- Ti_2 adsorbed on 4H-SiC(0001) precovered with 1 ML of H (one atop each topmost Si), energetically lowest form found, including reactive binding to the surface: r2SCAN+rVV10 (remark: this method missed its lab check; it reacts with the surface, and a lower structure may well be missing) cluster binding energy per atom vs. separated adatoms on the surface (positive = bound) 0.98 eV
- Rh6 on θ-TaN(0001) terminated by a full NH layer in place of the next N, most favorable adsorption geometry found, cluster unreacted with the surface: RPBE (remark: the same calculation in r2SCAN+rVV10 missed its lab check; a lower flat form between the capping groups may have been missed; the intact adatom is only metastable; rests on an intact structure that is metastable against reacting with the surface; a cluster changed between flat and heaped in this method; an idealized termination; the flat form isn't level) cluster binding energy per atom vs. separated adatoms on the surface (positive = bound) 2.00 eV, energy to remove one atom from the cluster as an isolated adatom 2.88 eV
- a 3-atom Rh cluster on Ge(100)-(2×1), with one H on each dimer atom, lowest form found, including any reaction with the surface: rev-vdW-DF2 (remark: the same calculation in r2SCAN+rVV10 missed its lab check; an atom lies within the surface; includes the cost of raising sunken adatoms to the surface; it reacts with the surface, and a lower structure may well be missing) cluster binding energy per atom vs. separated adatoms on the surface (positive = bound) 0.96 eV
- 3-atom cobalt cluster adsorbed on the α-cristobalite SiO2(101) surface bearing 2.4 trimethylsiloxy and 2.4 OH groups per nm², most favorable adsorption geometry found, cluster unreacted with the surface: PBEsol (remark: the same calculation in r2SCAN+rVV10 missed its lab check; may include a change of the surface itself; an atom lies within the surface; rests on an intact structure that is metastable against reacting with the surface) cluster binding energy per atom vs. separated adatoms on the surface (positive = bound) 2.14 eV, energy to remove one atom from the cluster as an isolated adatom 3.45 eV, energy per atom relative to the bulk metal 2.99 eV, cohesive energy per atom of the adsorbed cluster, including its bonding to the surface, vs. free atoms (positive = bound) 2.83 eV
- clean ZrN(100) surface with an adsorbed Bi_5 cluster, most favorable adsorption geometry found, cluster unreacted with the surface: RPBE (remark: the same calculation in r2SCAN+rVV10 missed its lab check; the flat form isn't level) cluster binding energy per atom vs. separated adatoms on the surface (positive = bound) 0.13 eV, cohesive energy per atom of the adsorbed cluster, including its bonding to the surface, vs. free atoms (positive = bound) 2.32 eV, fragmentation energy into adsorbed clusters of 3 and 2 atoms 0.22 eV
- clean RuAl(110) surface with an adsorbed W_3 cluster, most favorable adsorption geometry found, cluster unreacted with the surface: r2SCAN+rVV10 (remark: this method missed its lab check; the program warned about an electronic state; the slab's magnetism may be an artefact) cluster binding energy per atom vs. separated adatoms on the surface (positive = bound) 0.20 eV, energy to remove one atom from the cluster as an isolated adatom 0.28 eV, energy per atom relative to the bulk metal 1.90 eV, cohesive energy per atom of the adsorbed cluster, including its bonding to the surface, vs. free atoms (positive = bound) 6.45 eV
- 3-atom Nb cluster on the Co(0001) surface, most favorable adsorption geometry found, cluster unreacted with the surface: r2SCAN+rVV10 (remark: this method missed its lab check) cluster binding energy per atom vs. separated adatoms on the surface (positive = bound) 0.15 eV, energy to remove one atom from the cluster as an isolated adatom 0.69 eV, energy per atom relative to the bulk metal 1.10 eV, cohesive energy per atom of the adsorbed cluster, including its bonding to the surface, vs. free atoms (positive = bound) 5.66 eV
- adsorbed magnesium cluster of 3 atoms on single-layer MoSe2, most favorable adsorption geometry found, cluster unreacted with the surface: rev-vdW-DF2 (remark: the same calculation in r2SCAN+rVV10 missed its lab check) cluster binding energy per atom vs. separated adatoms on the surface (positive = bound) 0.24 eV, energy to remove one atom from the cluster as an isolated adatom 0.46 eV, energy per atom relative to the bulk metal 0.77 eV, cohesive energy per atom of the adsorbed cluster, including its bonding to the surface, vs. free atoms (positive = bound) 0.60 eV
- 3-atom Ir cluster on the Al(111) surface, energetically lowest form found, including reactive binding to the surface: PBEsol (remark: the same calculation in r2SCAN+rVV10 missed its lab check; it reacts with the surface, and a lower structure may well be missing) cluster binding energy per atom vs. separated adatoms on the surface (positive = bound) 0.40 eV
- clean MgO(100) surface with an adsorbed Bi_6 cluster, most favorable adsorption geometry found, cluster unreacted with the surface: PBEsol (remark: the same calculation in r2SCAN+rVV10 missed its lab check) cluster binding energy per atom vs. separated adatoms on the surface (positive = bound) 1.93 eV, energy to remove one atom from the cluster as an isolated adatom 2.47 eV, cohesive energy per atom of the adsorbed cluster, including its bonding to the surface, vs. free atoms (positive = bound) 2.47 eV, fragmentation energy into adsorbed clusters of 4 and 2 atoms 1.23 eV, fragmentation energy into adsorbed clusters of 3 and 3 atoms 2.09 eV
- Sn_4/C54-TiSi2(001) (bare), most favorable adsorption geometry found, cluster unreacted with the surface: r2SCAN+rVV10 (remark: this method missed its lab check; the thin slab distorts; the surface is metastable, as it has a lower form) cluster binding energy per atom vs. separated adatoms on the surface (positive = bound) -0.13 eV, cohesive energy per atom of the adsorbed cluster, including its bonding to the surface, vs. free atoms (positive = bound) 3.98 eV, fragmentation energy into adsorbed clusters of 2 and 2 atoms -0.22 eV
- 4-atom Fe cluster on the Pt(111) surface, most favorable adsorption geometry found, cluster unreacted with the surface: RPBE (remark: the same calculation in r2SCAN+rVV10 missed its lab check) cluster binding energy per atom vs. separated adatoms on the surface (positive = bound) -0.02 eV, energy to remove one atom from the cluster as an isolated adatom 0.04 eV, energy per atom relative to the bulk metal 0.39 eV, cohesive energy per atom of the adsorbed cluster, including its bonding to the surface, vs. free atoms (positive = bound) 3.88 eV, fragmentation energy into adsorbed clusters of 2 and 2 atoms 0.24 eV
- Mn_n cluster (n = 2) adsorbed on a 1T-phase SnS2 monolayer, energetically lowest form found, including reactive binding to the surface: rev-vdW-DF2 (remark: the same calculation in r2SCAN+rVV10 missed its lab check; an atom lies within the surface; it reacts with the surface, and a lower structure may well be missing) cluster binding energy per atom vs. separated adatoms on the surface (positive = bound) 0.19 eV, cohesive energy per atom of the adsorbed cluster, including its bonding to the surface, vs. free atoms (positive = bound) 3.73 eV
- 2-atom Re nanocluster on β-Si3N4(10-10) whose surface holds 4.5 NH2 and 4.5 NH per nm², most favorable adsorption geometry found, cluster unreacted with the surface: r2SCAN+rVV10 (remark: this method missed its lab check; may include a change of the surface itself; the flat form isn't level) cluster binding energy per atom vs. separated adatoms on the surface (positive = bound) 2.01 eV, energy to remove one atom from the cluster as an isolated adatom 4.02 eV, energy per atom relative to the bulk metal 5.19 eV, cohesive energy per atom of the adsorbed cluster, including its bonding to the surface, vs. free atoms (positive = bound) 2.77 eV
- a 5-atom Mn cluster on bare TiC(100), lowest form found, unreacted with the surface: RPBE (remark: the same calculation in r2SCAN+rVV10 missed its lab check) cluster binding energy per atom vs. separated adatoms on the surface (positive = bound) 0.93 eV, energy to remove one atom from the cluster as an isolated adatom 1.20 eV, cohesive energy per atom of the adsorbed cluster, including its bonding to the surface, vs. free atoms (positive = bound) 2.46 eV, fragmentation energy into adsorbed clusters of 3 and 2 atoms 1.75 eV
- clean GaAs(110) surface with an adsorbed In_6 cluster, most favorable adsorption geometry found, cluster unreacted with the surface: HSE06+D3(BJ)//r2SCAN+rVV10 (remark: the same calculation in r2SCAN+rVV10 missed its lab check; the flat form isn't level) cluster binding energy per atom vs. separated adatoms on the surface (positive = bound) 0.39 eV, cohesive energy per atom of the adsorbed cluster, including its bonding to the surface, vs. free atoms (positive = bound) 2.51 eV, fragmentation energy into adsorbed clusters of 4 and 2 atoms 0.99 eV
- cluster of 4 Pt atoms on W(110) precovered with 0.5 ML of O at threefold sites in a (2×1) pattern, most favorable adsorption geometry found, cluster unreacted with the surface: RPBE (remark: the same calculation in r2SCAN+rVV10 missed its lab check; a larger cell may hold a lower, longer shape; rests on an intact structure that is metastable against reacting with the surface; a cluster came too near its periodic image) cluster binding energy per atom vs. separated adatoms on the surface (positive = bound) -0.27 eV, energy to remove one atom from the cluster as an isolated adatom -1.43 eV, energy per atom relative to the bulk metal 0.39 eV, cohesive energy per atom of the adsorbed cluster, including its bonding to the surface, vs. free atoms (positive = bound) 4.44 eV, fragmentation energy into adsorbed clusters of 2 and 2 atoms -1.19 eV
- clean InP(110) surface with an adsorbed Sb_3 cluster, most favorable adsorption geometry found, cluster unreacted with the surface: PBEsol (remark: the same calculation in r2SCAN+rVV10 missed its lab check) cluster binding energy per atom vs. separated adatoms on the surface (positive = bound) 0.56 eV, energy to remove one atom from the cluster as an isolated adatom 0.86 eV, cohesive energy per atom of the adsorbed cluster, including its bonding to the surface, vs. free atoms (positive = bound) 2.81 eV
- Re_3 cluster on the bare buckled-dimer Si(100) surface in its p(2×2) cell, energetically lowest form found, including reactive binding to the surface: PBEsol (remark: the same calculation in r2SCAN+rVV10 missed its lab check; an atom lies within the surface; the lowest form lies wholly beneath the top layer; it reacts with the surface, and a lower structure may well be missing) cluster binding energy per atom vs. separated adatoms on the surface (positive = bound) -0.88 eV, energy per atom relative to the bulk metal 0.70 eV, cohesive energy per atom of the adsorbed cluster, including its bonding to the surface, vs. free atoms (positive = bound) 8.08 eV
- a 5-atom Sb cluster on bare wurtzite ZnO(10-10), lowest form found, unreacted with the surface: PBEsol (remark: the same calculation in r2SCAN+rVV10 missed its lab check) cluster binding energy per atom vs. separated adatoms on the surface (positive = bound) 1.05 eV, energy to remove one atom from the cluster as an isolated adatom 0.79 eV, cohesive energy per atom of the adsorbed cluster, including its bonding to the surface, vs. free atoms (positive = bound) 2.90 eV, fragmentation energy into adsorbed clusters of 3 and 2 atoms 0.45 eV
- 6-atom Co nanocluster on the clean surface of hexagonal La2O3, (0001) orientation, most favorable adsorption geometry found, cluster unreacted with the surface: rev-vdW-DF2 (remark: the same calculation in r2SCAN+rVV10 missed its lab check) cluster binding energy per atom vs. separated adatoms on the surface (positive = bound) 1.96 eV, energy to remove one atom from the cluster as an isolated adatom 2.48 eV, energy per atom relative to the bulk metal 1.71 eV, cohesive energy per atom of the adsorbed cluster, including its bonding to the surface, vs. free atoms (positive = bound) 3.46 eV, fragmentation energy into adsorbed clusters of 4 and 2 atoms 2.35 eV, fragmentation energy into adsorbed clusters of 3 and 3 atoms 2.11 eV
- 2-atom W cluster on the bare m-ZrO2(-111) surface, most favorable adsorption geometry found, cluster unreacted with the surface: r2SCAN+rVV10 (remark: this method missed its lab check; rests on an intact structure that is metastable against reacting with the surface) cluster binding energy per atom vs. separated adatoms on the surface (positive = bound) 1.48 eV, energy to remove one atom from the cluster as an isolated adatom 2.97 eV, energy per atom relative to the bulk metal 4.42 eV, cohesive energy per atom of the adsorbed cluster, including its bonding to the surface, vs. free atoms (positive = bound) 3.93 eV
- clean AlN(10-10) surface with an adsorbed Re_2 cluster, most favorable adsorption geometry found, cluster unreacted with the surface: rev-vdW-DF2 (remark: the same calculation in r2SCAN+rVV10 missed its lab check) cluster binding energy per atom vs. separated adatoms on the surface (positive = bound) 1.78 eV, energy to remove one atom from the cluster as an isolated adatom 3.57 eV, energy per atom relative to the bulk metal 3.41 eV, cohesive energy per atom of the adsorbed cluster, including its bonding to the surface, vs. free atoms (positive = bound) 4.68 eV
- adsorbed Sb 3-mer on O-modified Ru(0001) (2×2 adlayer, θ = 1/4, hcp threefold sites), most favorable adsorption geometry found, cluster unreacted with the surface: PBEsol (remark: the same calculation in r2SCAN+rVV10 missed its lab check) cluster binding energy per atom vs. separated adatoms on the surface (positive = bound) -0.02 eV, cohesive energy per atom of the adsorbed cluster, including its bonding to the surface, vs. free atoms (positive = bound) 4.37 eV
- Sb_6 on NH-terminated TiN(111), NH filling every site of the next N layer, most favorable adsorption geometry found, cluster unreacted with the surface: RPBE (remark: the same calculation in r2SCAN+rVV10 missed its lab check; the intact adatom is only metastable; another search's cluster is lower in this method; an idealized termination) cluster binding energy per atom vs. separated adatoms on the surface (positive = bound) 1.93 eV, energy to remove one atom from the cluster as an isolated adatom 2.29 eV
- clean RuO2(110) surface with an adsorbed Mn_4 cluster, most favorable adsorption geometry found, cluster unreacted with the surface: r2SCAN+rVV10 (remark: this method missed its lab check; rests on an intact structure that is metastable against reacting with the surface; the slab's magnetism may be an artefact) cluster binding energy per atom vs. separated adatoms on the surface (positive = bound) -0.01 eV, energy to remove one atom from the cluster as an isolated adatom 0.15 eV, cohesive energy per atom of the adsorbed cluster, including its bonding to the surface, vs. free atoms (positive = bound) 3.90 eV
- 4-atom niobium cluster on the bare (001) face of β-Mo2N, most favorable adsorption geometry found, cluster unreacted with the surface: PBEsol (remark: the same calculation in r2SCAN+rVV10 missed its lab check) cluster binding energy per atom vs. separated adatoms on the surface (positive = bound) 0.71 eV, energy per atom relative to the bulk metal 0.90 eV
- a 4-atom Zn cluster on monolayer WS2, lowest form found, unreacted with the surface: r2SCAN+rVV10 (remark: this method missed its lab check) cluster binding energy per atom vs. separated adatoms on the surface (positive = bound) 0.33 eV, energy to remove one atom from the cluster as an isolated adatom 0.53 eV, energy per atom relative to the bulk metal 1.19 eV, cohesive energy per atom of the adsorbed cluster, including its bonding to the surface, vs. free atoms (positive = bound) 0.49 eV, fragmentation energy into adsorbed clusters of 2 and 2 atoms 0.90 eV
- 4-atom nickel cluster on the bare (110) surface of rutile TiO2, most favorable adsorption geometry found, cluster unreacted with the surface: rev-vdW-DF2 (remark: the same calculation in r2SCAN+rVV10 missed its lab check; depends on the slab's thickness) cluster binding energy per atom vs. separated adatoms on the surface (positive = bound) 0.50 eV, energy to remove one atom from the cluster as an isolated adatom 0.91 eV, energy per atom relative to the bulk metal 1.63 eV, fragmentation energy into adsorbed clusters of 2 and 2 atoms 1.39 eV
- 6-atom Bi cluster on bare CoSi2(111), ending in a Si-Co-Si trilayer, most favorable adsorption geometry found, cluster unreacted with the surface: r2SCAN+rVV10 (remark: this method missed its lab check; a larger cell may hold a lower, longer shape) cluster binding energy per atom vs. separated adatoms on the surface (positive = bound) -0.31 eV, energy to remove one atom from the cluster as an isolated adatom 0.39 eV, cohesive energy per atom of the adsorbed cluster, including its bonding to the surface, vs. free atoms (positive = bound) 3.49 eV, fragmentation energy into adsorbed clusters of 4 and 2 atoms 0.18 eV, fragmentation energy into adsorbed clusters of 3 and 3 atoms -0.40 eV
- 2-atom Fe cluster on the Rh(111) surface, most favorable adsorption geometry found, cluster unreacted with the surface: r2SCAN+rVV10 (remark: this method missed its lab check; the slab's magnetism may be an artefact) cluster binding energy per atom vs. separated adatoms on the surface (positive = bound) 0.07 eV, energy to remove one atom from the cluster as an isolated adatom 0.13 eV, energy per atom relative to the bulk metal 0.54 eV, cohesive energy per atom of the adsorbed cluster, including its bonding to the surface, vs. free atoms (positive = bound) 4.34 eV
- Zn_2 cluster on an h-BN monolayer, most favorable adsorption geometry found, cluster unreacted with the surface: r2SCAN+rVV10 (remark: this method missed its lab check) cluster binding energy per atom vs. separated adatoms on the surface (positive = bound) 0.05 eV, energy to remove one atom from the cluster as an isolated adatom 0.09 eV, energy per atom relative to the bulk metal 1.50 eV, cohesive energy per atom of the adsorbed cluster, including its bonding to the surface, vs. free atoms (positive = bound) 0.19 eV